First-principles data

compound & space group & system & theory & remark & result \\
\hline
MoP & P-6m2 & free-standing 3.02 nm thick (0001) film, 19 atomic layers, both faces Mo-terminated, with 5.5 F atoms/nm² adsorbed in an ordered layer on the top face, 300 K, current along [11-20] & PBEsol + non-self-consistent spin-orbit coupling on rescaled r2SCAN geometries & not checked against measurements & ballistic conductance per unit width for a Fermi level shift of -0.2 eV 21.3 G₀/nm; ballistic conductance per unit width for a Fermi level shift of -0.1 eV 21.8 G₀/nm; ballistic conductance per unit width for a Fermi level shift of +0.1 eV 21.0 G₀/nm; ballistic conductance per unit width for a Fermi level shift of +0.2 eV 20.7 G₀/nm \\
niobium disilicide (NbSi2) & P6222, #180 & free-standing 1.2 nm thick (10-10) film, 17-layer slab, Si-terminated on both sides, outermost Si–Si interlayer spacing 0.66 Å before relaxation, transport along [0001] at 300 K & PBEsol on rescaled r2SCAN geometries & not checked against measurements & ballistic conductance per unit width for a Fermi level shift of -0.2 eV 3.51 G₀/nm; ballistic conductance per unit width for a Fermi level shift of -0.1 eV 4.25 G₀/nm; ballistic conductance per unit width for a Fermi level shift of +0.1 eV 4.91 G₀/nm; ballistic conductance per unit width for a Fermi level shift of +0.2 eV 3.53 G₀/nm \\
ditantalum nitride (Ta2N) & P-3m1, #164 & free-standing 2.45 nm thick (0001) film, [1-100] transport at 300 K, 15 atomic layers, two Ta-terminated surfaces with an as-cut outer Ta–N interlayer distance of 1.26 Å & r2SCAN & not checked against measurements & width-normalized ballistic conductance 16.5 G₀/nm; area-specific ballistic conductance G_bal/A 0.522 ×10¹⁵ S/m²; ballistic conductance per area normalized to the bulk value 0.740; σ/σ_bulk in the constant relaxation time approximation with τ = τ_bulk 0.598 \\
Ti & P63/mmc & free-standing 1.27 nm thick (10-10) film, 10 atomic layers, both faces Ti-terminated and cut 0.85 Å above the next layer, 300 K, current along [1-210] & RPBE on rescaled r2SCAN geometries & not checked against measurements; functionals differ widely on its moments & width-normalized ballistic conductance 11.1 G₀/nm; area-specific ballistic conductance G_bal/A 0.670 ×10¹⁵ S/m²; ballistic conductance per area normalized to the bulk value 1.08; σ/σ_bulk in the constant relaxation time approximation with τ = τ_bulk 0.862; majority-spin fraction of the ballistic conductance 57 % \\